Simulation summary

SnZn2SiAs4 (I-42m) by DFT (r2SCAN) => high-frequency dielectric constant 13.0, vibrational part of the static dielectric constant 1.98, refractive index 3.60, Δn 0.085, reflectance in the transparent region below the gap 0.319, electronic polarizability α_e 35.5 Å³ per formula unit
YTiTaO6 (P-31c) by DFT (r2SCAN) (remark: has imaginary modes; without LO-TO splitting) => highest Γ-point phonon frequency 759 1/cm
SiO2 (C222) by DFT (r2SCAN) (remark: signs depend on the cell's orientation) => r41^ion 0.01 pm/V, r63^ion -0.06 pm/V, r52^ion -0.03 pm/V
AgNb3O8 (Ibam), electrons by r2SCAN+SOC => thermopower S with 1e+18 carriers/cm³ at 600 K -687 μV/K, thermopower S with 1e+19 carriers/cm³ at 600 K -489 μV/K, thermopower S with 1e+20 carriers/cm³ at 600 K -292 μV/K, thermopower S with 1e+21 carriers/cm³ at 600 K -109 μV/K
Sn(SeO3)2 (P21/c) by DFT (r2SCAN) (remark: without LO-TO splitting) => highest Γ-point phonon frequency 888 1/cm
Rh2Al9 (P21/c) by DFT (r2SCAN) => square root of the per-axis mean-square displacement (MSD) of Rh at 298 K 0.060 angstrom, square root of the per-axis mean-square displacement (MSD) of Al at 298 K 0.094 angstrom
Ga2NiS4 (C2), T = 300 K by DFT (r2SCAN) => median mean free path (MFP) of heat-conducting phonons 33 nm, median group velocity v_g of the heat carriers 2.8 km s⁻¹, median relaxation time τ of the heat carriers 12 ps
Y3O3S (R-3), T = 300 K by DFT (r2SCAN) => lattice thermal conductivity 12 W m⁻¹ K⁻¹, κ_lat without phonon-isotope scattering 12 W m⁻¹ K⁻¹, lattice thermal conductivity κ_L for 100 nm grains 6.8 W m⁻¹ K⁻¹, lattice thermal diffusivity (D_lat) 6.0 mm²/s, constant-volume heat capacity 2.01 MJ/(m³ K), heat-capacity-weighted anharmonic linewidth-to-frequency ratio in percent 1.2
SrCa2CoF8 (P2/m) by r2SCAN+U and HSE06 => frequency of the most intense IR-active phonon 255 1/cm, absolute infrared intensity of the most intense band 860 km/mol, infrared intensity sum 3015 km/mol, highest infrared-active longitudinal optical mode frequency 464 1/cm
ordered CdTe0.5Se0.5 (R3m), conduction-band electrons by HSE06+SOC => thermopower S with 1e+18 carriers/cm³ at 900 K -355 μV/K, thermopower S with 1e+19 carriers/cm³ at 900 K -180 μV/K, thermopower S with 1e+20 carriers/cm³ at 900 K -64 μV/K
YNa3Br6 (P21/c) by r2SCAN+rVV10 => ΔH_f -1.9 eV atom⁻¹
ZnMg2O3 (Cc) by DFT (r2SCAN) => phonon cut-off frequency ν_max 680 1/cm, highest LO phonon frequency at Γ 680 1/cm, arithmetic mean of the phonon frequencies 378 1/cm, equivalent Debye temperature for the first phonon frequency moment 725 K, largest gap in the phonon spectrum 0 1/cm, zero-point energy correction 70.3 meV atom⁻¹
Sr(BrO3)2·H2O (C2/c), electrons by HSE06+SOC => thermopower S with 1e+18 carriers/cm³ at 300 K -628 μV/K, thermopower S with 1e+19 carriers/cm³ at 300 K -430 μV/K, thermopower S with 1e+20 carriers/cm³ at 300 K -237 μV/K, thermopower S with 1e+21 carriers/cm³ at 300 K -72 μV/K
MoSc2Ba3O9 (P-3m1) by DFT (r2SCAN) => ΔH_f -3.2 eV atom⁻¹
Co2La3CaO8 (Cm) by r2SCAN+U and HSE06 => high-frequency dielectric constant 5.54, vibrational part of the static dielectric constant 23.0, refractive index 2.35, Δn 0.312, reflectance in the transparent region below the gap 0.163, electronic polarizability α_e 26.6 Å³ per formula unit
Tl2TiF6 (P-3m1) by DFT (r2SCAN) => closest Ti–F contact distance 1.88 angstrom, closest Tl–F contact distance 2.91 angstrom